ScBiFe2O6 (R3, rhombohedral), FM spin arrangement by DFT-LDA => largest single-site spin moment (m_max) 3.366 μ_B
RbCr2Mn2O8 (C2/m) by PBE+U => largest single-site spin moment (m_max) 3.290 μ_B